Calculated properties

Sc2V3O8 (space group C2/m, monoclinic)
functional: r2SCAN
mean distance from Sc to its 6 nearest neighbours: 2.134 Å

Y3Sc3In2N8 (space group P2/m)
functional: PBEsol
mean distance from Sc to its 6 nearest neighbours: 2.313 Å